DFT results

When GaAlZn4La6 (space group I4/mmm) is calculated with DFT-PBEsol, the polycrystalline P-wave velocity is 3.680 km/s, the polycrystalline transverse sound velocity is 2.015 km/s and the θD^el is 227.7 K.

We ran DFT-HSE06 on TaMoNb4W6 (space group I4/mmm) and found that its polycrystalline P-wave velocity is 5.053 km/s, its polycrystalline transverse sound velocity is 2.396 km/s and its θD^el is 315.4 K.

When Ir4As4TeSe3 (space group R3) is calculated with DFT-PBEsol, the polycrystalline P-wave velocity is 5.271 km/s, the polycrystalline transverse sound velocity is 3.045 km/s and the θD^el is 383.7 K.

When BaLa2O4 (space group Fd-3m) is calculated with PET-OMat-S (machine-learned potential), the polycrystalline P-wave velocity is 4.652 km/s, the polycrystalline transverse sound velocity is 2.123 km/s and the θD^el is 258.6 K.

We ran DFT-PBEsol on MgZn2Hg3S5Se (space group Cm) and found that its polycrystalline P-wave velocity is 3.867 km/s, its polycrystalline transverse sound velocity is 1.805 km/s and its θD^el is 212.1 K.

When ZnMgGeSeS3 (space group P1) is calculated with DFT-PBEsol, the polycrystalline P-wave velocity is 4.358 km/s, the polycrystalline transverse sound velocity is 2.462 km/s and the θD^el is 291.0 K.

When V2Li2SeS5 (space group P1) is calculated with DFT-PBEsol (remark: doubtful: it relaxed to a cell whose proportions differ from the given one's by over 8%), the polycrystalline P-wave velocity is 3.253 km/s, the polycrystalline transverse sound velocity is 1.577 km/s and the θD^el is 189.8 K.

We ran DFT-PBEsol on In2Zn4YLaMg2 (space group C222) and found that its polycrystalline P-wave velocity is 4.318 km/s, its polycrystalline transverse sound velocity is 2.388 km/s and its θD^el is 286.7 K.

We ran DFT-PBEsol on RhRu2LaB2 (space group Cmmm) and found that its polycrystalline P-wave velocity is 6.192 km/s, its polycrystalline transverse sound velocity is 3.360 km/s and its θD^el is 471.4 K.

When AlCuNiTa (space group F-43m) is calculated with MACE-MPA-0 (machine-learned potential), the polycrystalline P-wave velocity is 5.305 km/s, the polycrystalline transverse sound velocity is 2.515 km/s and the θD^el is 353.2 K.

We ran PET-OMat-S (machine-learned potential) on WPdNi4 (space group F-43m) and found that its polycrystalline P-wave velocity is 5.545 km/s, its polycrystalline transverse sound velocity is 2.991 km/s and its θD^el is 433.4 K.

When sulvanite-type copper vanadium telluride is calculated with PET-OMAD-S (machine-learned potential), the polycrystalline P-wave velocity is 2.761 km/s, the polycrystalline transverse sound velocity is 1.497 km/s and the θD^el is 170.9 K.